First-principles data

Task: estimate the HSE06 + transition-state theory with r²SCAN prefactors result for V_O in a-InGaZnO$_4$ (model 7 (168 atoms/cell)) (remark: a learned potential made the glass; not checked against measurements; corrected for the glass's own relaxation).
Answer: activation energy of the defect's diffusivity (charge +2, 100 to 400 °C) 1.48 eV and log10 of the diffusivity's Arrhenius prefactor in cm²/s (charge +2, 100 to 400 °C) -0.5

Task: estimate the HSE06 + transition-state theory with r²SCAN prefactors result for oxygen vacancy in amorphous In–Zn–O (In:Zn = 2:1) (model 5 (168 atoms/cell)) (remark: a learned potential made the glass; not checked against measurements; corrected for the glass's own relaxation).
Answer: activation energy of the defect's diffusivity (charge +2, 100 to 400 °C) 1.07 eV and log10 of the diffusivity's Arrhenius prefactor in cm²/s (charge +2, 100 to 400 °C) -0.3